amorphous SiO2 film surface with an areal OH density of 4.1/nm², reaction Ru(chd)(CO)3 → Ru(chd)(CO)2* + CO (Ru(chd)(CO)3 = tricarbonyl(1,3-cyclohexadiene)ruthenium), lateral cell area 1.45 nm², under 10 Pa of gas / transition-state theory on optB88-vdW//r2SCAN+rVV10 (remark: r2SCAN+rVV10 missed its lab check on sticking probabilities; a lower path may exist; one patch of a glass that a learned potential made; the slab has a lower form; with estimated vibrations) / Arrhenius activation energy of the reaction from the adsorbed state (250 °C) 1.73 eV / log10 of the rate constant of the reaction from the adsorbed state in s⁻¹ (250 °C) -1.8 / log10 of the reverse rate constant in s⁻¹ (250 °C) 11.7 / log10 of the reaction probability per collision (250 °C) -10.7
amorphous Si3N4 functionalized with fluorine at 4.3 atoms/nm² and NH at 4.3 groups/nm², reaction N-H* + Ru(tmm)(CO)3 → N-Ru(CO)3(tmm·H)* (Ru(tmm)(CO)3 = tricarbonyl(trimethylenemethane)ruthenium), lateral cell area 1.16 nm², under 10 Pa of gas / transition-state theory on HSE06-D3(BJ)//r2SCAN+rVV10 (remark: r2SCAN+rVV10 missed its lab check on sticking probabilities; its edge-sharing tetrahedra may be unusually reactive; one patch of a glass that a learned potential made; the saddle may be that of another motion; the slab has a lower form) / Arrhenius activation energy of the reaction from the adsorbed state (250 °C) 1.49 eV / log10 of the rate constant of the reaction from the adsorbed state in s⁻¹ (250 °C) -1.9 / log10 of the reverse rate constant in s⁻¹ (250 °C) 1.7 / log10 of the forward rate per site in s⁻¹, ignoring the reverse reaction (250 °C) -8.5